Computed values

crystal, space group, case, theory, volume [Å³/atom]
Cd₂OS, P3m1, at p = 2 GPa, LDA, 19.3
Cu₅SnSi, P4/mmm, -, HSE06, 14.3